Calculations on BiSb3SeTe5 (Imm2) with r²SCAN (remark: doubtful: the cell and its end members may not have kept one structure) yield a formation energy referenced to the Imm2 phases of Sb4SeTe5 and Bi4SeTe5 of -2.540 meV/atom.